Computed values

indium gallium nitride In2GaN3 (space group P3m1), Cd replacing In (CdIn) (site 4 of 4), 1 in every 12 substituted
functional: PBEsol
lattice constant a: 3.410 Å
lattice constant c: 16.84 Å
mean distance from the doped site to its 4 nearest neighbours: 2.191 Å
change in volume per atom: 0.131 %

ordered Si0.5Sn0.5 (space group Ama2), (100) surface, H-terminated 6.3 Å slab
functional: WC
computed band gap: 1.4 eV

ordered Ga0.5Al0.5Sb0.25As0.75 (space group P3m1)
functional: PBE
remark: doubtful: it includes the strain energy of another functional's geometry
formation energy: -0.3 eV per atom

MoCrSi2 (space group P21), (001) surface, 4.7 Å film
functional: LDA
remark: doubtful: the average over energy may be far from the value at the Fermi level itself, and can even change the other way
density of states within about 0.2 eV of the Fermi level: 0.840 states/eV per atom

ordered W0.5Mo0.5S1.75Se0.25 (space group Pm)
functional: GLLB-SC
computed widest gap near the Fermi level: 1.255 eV
computed gap between filled and empty levels: 1.255 eV

titanium sulfide TiS2 (space group I-42d), (110) surface, thickness t = 7.6 Å
functional: PBE
computed smallest direct gap: 1.149 eV

B2NP (space group R3m), (11-20) surface, 7.2 Å film
functional: vdW-DF
ionization energy: 5.2 eV

β-PtI2, (010) surface, thickness t = 17.0 Å
functional: RPBE
remark: doubtful: it includes the strain energy of another functional's geometry
surface energy: 0.3 J/m²

BeCo (space group Pm-3m)
functional: PBEsol
density of states within about 0.4 eV of the Fermi level: 0.882 states/eV per atom
spin polarisation near the Fermi level: -41.79 %
largest spin moment on one atom: 0.406 μB
Drude plasma energy (mean over directions): 7.179 eV
resistivity times mean free path, ρλ (mean over directions): 4.731 10⁻¹⁶ Ω m²

rock-salt CdO, (001) surface, thickness t = 11.7 Å
functional: LDA
surface energy: 1.0 J/m²
expt.: CdO (Fm-3m): mean surface energy 0.5 J/m² (rough surface enthalpy from heat of dissolution of powder, heat of solution calorimetry)

ordered Zr0.5Hf0.5N (space group P4/mmm), (110) surface, thickness t = 6.8 Å
functional: PBEsol
work function: 2.3 eV

ordered Si0.5Ge0.5 (space group Ama2), (010) surface, H-terminated 11.1 Å slab
functional: PBEsol
computed band gap: 1.0 eV
expt.: Si0.5Ge0.5 (alloy, amorphous): optical gap 1.43 eV (film, hydrogenated a-Si,Ge:H, about 50 at.% Ge, magnetron sputtered, Tauc plot)

Ti2HfCN2 (space group I4/mmm), B substituting for C, 1 in 5
functional: PBEsol
substitution energy: 1.2 eV

Ir
functional: r²SCAN
density of states within about 0.2 eV of the Fermi level: 0.888 states/eV per atom
mean Fermi velocity: 8.114 10⁵ m/s

WSeTe, sheet
functional: PBEsol
lattice constant a: 3.382 Å
height between the outermost atoms: 3.487 Å

Ru2FeSn (space group Fm-3m)
functional: WC
magnetic moment: 1.0 μB per atom
expt.: saturation moment per atom 0.825 μB (Heusler, 77 K, in a field of 7 kOe)